DFT results

cubic InAl$_3$P$_4$ in P$\bar{4}$3m, No. 215, titanium in an interstitial position (Ti$_{i}$), chemically ordered alloy | HSE06 hybrid DFT | nearest-neighbour Ti–P distance, charge state +4: 2.33 Å | nearest-neighbour Ti–P distance, charge state +3: 2.35 Å | nearest-neighbour Ti–Al distance, charge state +2: 2.64 Å | nearest-neighbour Ti–Al distance, charge state +1: 2.60 Å